rev-vdW-DF2 predicts that ZrS2 (zirconium disulfide) (R-3m) (-2% biaxial strain parallel to (0001)) has a strain energy of 9.256 meV per atom and an avg. in-plane stress (+ = tension) of -3.345 GPa.

HSE06 predicts that NbW4TiC6 (niobium tungsten titanium carbide) (P-6m2) has a magnetization M of 0.07 μB/atom.

MACE-MPA-0 (machine-learned potential) predicts that Hg2MgZn3S6 (mercury magnesium zinc sulfide) (Cm) has an isotropic shear modulus μ (Hill approximation) of 22.11 GPa, a Young's modulus (Voigt–Reuss–Hill average) of 59.01 GPa, a maximum zone-centre phonon frequency ω_max of the modelled cell of 322.7 1/cm, a mixing enthalpy with respect to R3m HgZn2S3 and R3m HgMg2S3 of 2.639 meV per atom, a VRH Poisson's ratio of 0.335 and a longitudinal wave speed cL in a polycrystal of 4.252 km s⁻¹.

PBEsol gives KGaH4 (potassium gallium hydride) (F-43m) a lowest zone-center optical phonon frequency (negative if imaginary) of -97.41 1/cm, an average ε∞ of 2.956, a polarization-averaged long-wavelength refractive index of 1.719 and a signed birefringence (nε − nω) of 0.000.

AM05 predicts that VCo intermetallic (Pm-3m) has a magnetization M of 0.89 μB/atom.

LDA predicts that AgZn2InO4 (silver zinc indium oxide) (I-42m) has a lowest zone-center optical phonon frequency (negative if imaginary) of 37.90 1/cm.

GFN1-xTB (tight binding) predicts that In2GaAlAs4 (indium gallium aluminum arsenide) (P3m1) has a mean atomic volume of 24.7 Å³ per atom.

LDA predicts that Zn2Si (Fm-3m) has a ΔHf of 0.12 eV/atom.

HSE06 gives PbTa2O6 (lead metatantalate) (P4/mmm) (+1.5% [001] uniaxial strain) a computed bandgap of 3.18 eV.

LDA gives CdZnTe2 (cadmium zinc telluride) (Pmm2) (remark: doubtful: it includes the strain energy of another functional's geometry) a ΔHf of -0.35 eV/atom.

BEEF-vdW gives TiMoN (Pmn21) a mean atomic volume of 12.2 Å³ per atom.

r²SCAN gives NbW intermetallic (Fd-3m) (-1% [001] uniaxial strain) a mean atomic volume of 16.7 Å³ per atom.

MACE-MPA-0 (machine-learned potential) predicts that Er3InO (erbium indium oxide) (Pm-3m) has a lowest zone-center optical phonon frequency (negative if imaginary) of 92.38 1/cm.

r²SCAN gives InAl2N3 (indium aluminum nitride) (Imm2) (-0.5% biaxial strain parallel to (010)) a strain energy of 0.814 meV per atom and an avg. in-plane stress (+ = tension) of -1.966 GPa.

GFN1-xTB (tight binding) predicts that IrRh7 intermetallic (Fm-3m) has a mean atomic volume of 14.3 Å³ per atom.

OFR2 gives Pd5Ni intermetallic (P4/mmm) a magnetization M of 0.38 μB/atom.

LDA predicts that VWN (vanadium tungsten nitride) (Imma) has a ΔHf of -0.82 eV/atom.

PBEsol predicts that Cu2Sr2SSeF2 (P4mm) has a mean atomic volume of 16.9 Å³ per atom.

HSE03 predicts that Pd5Ge7 (palladium germanide) (I4mm) has a computed bandgap of 0.00 eV.

HSE06 gives ZrV2N3 (P4/nmm) a DOS within ~0.4 eV of EF of 0.403 states/eV per atom.

PET-MAD-S 1.6 (machine-learned potential) gives HfZr2VN4 (hafnium zirconium vanadium nitride) (P-6m2) a bulk elastic modulus of 245 GPa.

r²SCAN predicts that Ta2Pt intermetallic (P4/nmm) has a DOS within ~0.4 eV of EF of 0.747 states/eV per atom and a maximum zone-centre phonon frequency ω_max of the modelled cell of 186.4 1/cm.

r²SCAN predicts that VSn intermetallic (Cmmm) has a mean atomic volume of 19.7 Å³ per atom.

HSE06 predicts that HfPdCuSn2 intermetallic (I-4m2) has a DOS within ~0.2 eV of EF of 0.293 states/eV per atom.